Computed values

| Compound | Case | Functional | Remark | In segregation energy relative to the film center, negative when favorable [eV per In] |
|---|---|---|---|---|
| freestanding ZnO thin film with (0001) orientation and 7 cation layers derived from the wurtzite structure (P63mc) | 2×2 cell, with 2 × (OH⁻ added on the positive face and H⁺ added on the negative face), doped with 1 In for Zn and 1 N for O per 36 Å² cell, dopants in the outermost cation layer at the polarization's negative face | PBEsol on r2SCAN+rVV10 geometries | the same calculation in r2SCAN+rVV10 missed its lab check | -1.029 |